Computed values

crystal	theory	remark	result	lab value
Ag(111) in contact with ZnF₂(100)	r2SCAN+rVV10 with HSE06 band edges	-	electron barrier 0.89 eV	-
amorphous B₀.₆Tm₀.₄O₁.₅/4H-SiC	r2SCAN with hybrid band edges	a learned potential made the glass; 4f levels left out	hole barrier 2.876 eV	-
ZrSi on Si(110), with segregated Sb	r2SCAN with HSE06 band edges	this method failed its lab check	electron barrier 0.23 eV; hole barrier 0.89 eV	-
TaS₂–monolayer WSe₂ interface	r2SCAN+rVV10	-	unrelaxed work of separation 0.374 J/m²; spacing 3.176 Å; work function of the contact 6.132 eV; change of vacuum level on adding the sheet -0.729 eV	-
amorphous ZrO₁.₇₁N₀.₁₉/monolayer MoS₂	dielectric-dependent PBE0	a learned potential made the glass; this method failed its lab check	computed insulator gap 4.736 eV	-
Mo₃Ge/3C-SiC(100) interface	r2SCAN with HSE06 band edges	this method failed its lab check	electron barrier 0.42 eV; hole barrier 1.80 eV	-
ZnSnP₂(110) (I4̄2d)/GaAs(110) (F4̄3m) junction	r2SCAN+rVV10 with dielectric-dependent hybrid r2SCAN band edges	not checked against measurements	valence offset (film less substrate) -0.30 eV; conduction offset (film less substrate) 0.13 eV	the interface of GaAs with ZnSnP2: valence band offset = 0.13 eV (GaAs's edge is the higher, staggered gaps), conduction band offset = 0.03 eV (in size, staggered gaps)
Ag₃Sn(100) (Pmmn) on top of Co(100) (Fm3̄m)	r2SCAN+rVV10	-	work of separation 2.65 J/m²; shortest distance across 2.60 Å; contact potential 0.08 eV	-
Ag(111) in contact with rutile-structured SiO₂(100)	r2SCAN+rVV10	-	spacing 2.78 Å	-
R-3m RbDyO2(0001) on Pnma Ca3AsN(110)	r2SCAN+rVV10	-	work of separation 0.14 J/m²; shortest distance across 4.00 Å; interface dipole -0.52 eV	-
In₀.₃₁₂₅Al₀.₆₂₅Ga₀.₀₆₂₅P/In₀.₁₂₅Al₀.₆₈₇₅Ga₀.₁₈₇₅As (substrate: GaAs(001))	HSE06 + SOC	-	electron barrier from the first layer into the second 0.232 eV; hole barrier from the first layer into the second -0.461 eV; computed first layer's gap 2.099 eV; computed second layer's gap 1.870 eV	-
BN(0001) (P6₃/mmc) on top of ScAuSn(110) (F4̄3m)	r2SCAN+rVV10	-	work of separation 0.36 J/m²; shortest distance across 3.14 Å; interface dipole -0.86 eV	-